Computed values

[HSE] B hopping along Si¹⁺-Si¹⁺-O at a Si(110)/SiO2 interface, model A (entry 30: Si-Si 2.36 Å, Si-O-Si 143°) at -1.2% strain: migration barrier = 0.88 eV
[HSE06 (VASP, on relaxed structures, cutoff ev: 600, fock grid: Normal, mesh: 3)] sulfur diffusing across site 12 along the 136° Si³⁺-O-Si⁴⁺ bridge at the SiO2/Si(110) interface (model C) strained by -0.1%: migration barrier = 0.89 eV
[HSE06 (VASP, on relaxed structures)] O hopping along Si¹⁺-O-Si³⁺ at a Si(110)/SiO2 interface, model A (across 20: Si-O-Si 144°): migration barrier = 0.56 eV
[HSE06 (VASP, on relaxed structures, arrangements: 3, test path: True)] silicon migration pathway O–Si(IV)–O at the interface between (001) silicon and SiO2 (model A, around site 17, 142° and 165° Si–O–Si angles): migration barrier = 0.3 eV
[HSE] -0.1%-strained Si(110)/SiO2 interface model A with Ge migrating across site 1 on the Si³⁺–O–Si⁴⁺ path (θ(Si–O–Si) = 125°): migration barrier = 0.13 eV
[HSE06 (VASP, on relaxed structures, arrangements: 3, test path: True)] +3.5%-strained Si(110)/SiO2 interface model A with P migrating across site 19 on the Si³⁺–O–Si⁴⁺ path (θ(Si–O–Si) = 143°): migration barrier = 0.13 eV